Calculations on fluorite-type silica with DFT-LDA yield a formation energy per atom of -2.09 eV atom⁻¹. In the lab, SiO2 (α-quartz) shows a formation enthalpy of -910.7 kJ/mol (298 K, assessed for consistency with phase equilibria).